Calculated properties

crystal  space group  method  remark  result
PbYAgS3  C2/m  r2SCAN  -  effective mass mn* for electrons 5° away from the a axis 0.24 m₀; effective electron mass in the b direction 0.33 m₀; electron mass 5° off the ab-plane normal 0.54 m₀
C₁₀H₁₀B₂N₄  P2₁/m  r²SCAN+rVV10  -  N 2p orbital occupancy per atom 3.3; VBM-referenced center of mass of the occupied N 2p partial DOS -5.84 eV
LaPd4Bi  F-43m  r2SCAN  -  bare conduction-electron plasma energy Ep 3.07 eV; lowest plasmon energy ħω_pl 9.42 eV; solar absorptance at zero transmittance 44 %; luminous transmittance T_lum for a 10 nm thin film 23 %; average imaginary part of the interband relative permittivity (800–2500 nm) 34
Ca₂CoPoO₆  P2₁/c  r²SCAN+U  -  magnitude of ms(Co) with SOC 2.58 Bohr magnetons
C₁₃H₉F₂NO  P1̄  r²SCAN+rVV10  -  ΔHf -0.3 eV/atom
Ba₄AgAu₃  Pmm2  r2SCAN  -  average QTAIM atomic volume of Ba 31.0 Å³; average QTAIM atomic volume of Ag 36.1 Å³; average QTAIM atomic volume of Au 38.1 Å³
Mg2Ga2Se5  P-3m1  r²SCAN+rVV10  -  absolute value of the nuclear quadrupole coupling constant of gallium 25.7 MHz; highest nuclear quadrupole resonance frequency of gallium 12.8 MHz
La3Y3MgS8  R-3m  r2SCAN  metallic, and in good metals electrons carry most of the heat  bulk-to-shear modulus ratio 1.82; longitudinal sound velocity 5.61 km s⁻¹; transverse sound velocity 3.16 km s⁻¹; average sound velocity 3.51 km s⁻¹; θ_Debye 362 K; minimum phonon thermal conductivity 0.79 W m-1 K-1
MgHfIrPd  F4̄3m  r2SCAN  -  modulus of rigidity (G) 41.2 GPa; Young modulus 114 GPa; Poisson's ratio σ 0.39; theoretical density 12.6 g/cm^3; bulk modulus 169 GPa; A^U 3.0
LaCu₂GaSi  P4/nmm  r2SCAN  -  bare conduction-electron plasma energy Ep 5.15 eV; lowest of the three principal unscreened plasma energies 4.64 eV; lowest plasmon energy ħω_pl 14.22 eV; −Re(ε)/Im(ε) at a wavelength of 633 nm 0.07; solar absorptance at zero transmittance 42 %; luminous transmittance T_lum for a 10 nm thin film 32 %
Zr₂Ni₃  Cmce  r2SCAN  -  real permittivity ε′ at 633 nm -7.4; imaginary dielectric function ε2(633 nm) 31
Y₆AsTe₃S₂  C2/m  r²SCAN+rVV10  -  volume-normalized absorption cross section of a small nanosphere in water (400–700 nm) 23 μm²/μm³; volume-normalized absorption cross section of a small nanosphere in water (700–1350 nm) 11 μm²/μm³